DFT results

Formula & Symmetry & System & Functional & Remark & Result \\
\hline
HfMo$_{11}$Ge$_{4}$ (hafnium molybdenum germanide) & Cc, monoclinic & large pair separation & PET-OMAD-S (machine-learned potential) & - & defect–defect interaction energy (negative if attractive) -0.028 eV \\
intermetallic TaRh$_{4}$Al$_{5}$ & P4/mmm, tetragonal & cobalt substituting for aluminum (CoAl) (site 1 of 3), substituted fraction x = 1/20 & PET-OMat-S (machine-learned potential) & - & substitutional energy 2.35 eV \\
Al4 As6 Ga1 In1 & #8 & neutral vacancy on the As sublattice (site 1 of 6), 36-atom cell & HISS & - & calculated largest eigenvalue gap in the neighborhood of the Fermi level 0.798 eV; calculated occupied-unoccupied gap 0.683 eV; total spin magnetic moment of the cell 1 μ_B; maximum local spin moment 0.196 μ_B \\
intermetallic Pd$_{2}$Ga$_{2}$Al & - & (10$\bar{1}$0) surface slab, about 11 Å thick, orientation given in the ordered crystal's axes, with tin in place of the outermost gallium & r2SCAN & - & density of states within about 0.2 eV of the Fermi energy 0.404 states/eV per atom \\
intermetallic CaMg$_{6}$Y & P$\bar{6}$m2, hexagonal & neutral vacancy on the magnesium sublattice (VMg) (site 2 of 2), 48-atom simulation cell & r²SCAN-L & - & density of states within about 0.4 eV of the Fermi energy 0.693 states/eV per atom \\
La$_{2}$YCu$_{3}$O$_{6}$ (lanthanum yttrium copper oxide) & C2/m, monoclinic & (110) face, 3.6 Å thick film & PBEsol & - & electron affinity (EA) 2.23 eV \\
Mn2Co2Ni2Au2N & Fmmm & - & SevenNet-l3i5 (machine-learned potential) & - & modulus of rigidity (Hill average) 25.55 GPa; Young's modulus (Voigt–Reuss–Hill average) 71.23 GPa; frequency of the highest optical mode at Γ in the computed cell 564.1 cm-1; mixing energy relative to Mn$_{2}$Ni$_{4}$Au$_{2}$N and Mn$_{2}$Co$_{4}$Au$_{2}$N in the I4/mmm structure 10.88 meV/atom; ν$_{H}$ 0.394; polycrystalline longitudinal elastic wave velocity v$_{l}$ 3.621 km s⁻¹ \\
Hf$_{2}$NiC (hafnium nickel carbide) & Cmcm, orthorhombic & (001) face, 6.7 Å thick film & r2SCAN & - & specific surface energy 2.63 J m-2 \\
intermetallic TaFePt$_{2}$ & P4/mmm, tetragonal & zinc substituting for iron (ZnFe), substituted fraction x = 1/8 & PBEsol & - & density of states within about 0.4 eV of the Fermi energy 0.577 states/eV per atom; spin polarisation of the electronic states near the Fermi level -27.23 %; total spin magnetic moment of the cell 3.54 μ_B; maximum local spin moment 1.149 μ_B \\
In3P2As & P63mc & (10-10) surface, 3.6 Å film & PBEsol & - & specific surface energy 0.47 J m-2 \\
Al5P4Sb & Cm & Ga substituting for Al (site 5 of 5), 1 in 25 & HSE06 & doubtful: it includes the strain energy of another functional's geometry & substitutional energy 0.26 eV \\
LaRhGa3 & I4mm & - & PET-OMAD-S (machine-learned potential) & - & modulus of rigidity (Hill average) 21.52 GPa; Young's modulus (Voigt–Reuss–Hill average) 59.67 GPa; elastic constant C$_{11}$ 108.7 GPa; elastic constant C$_{12}$ 70.82 GPa; elastic constant C$_{13}$ 72.70 GPa; elastic constant C$_{33}$ 143.5 GPa \\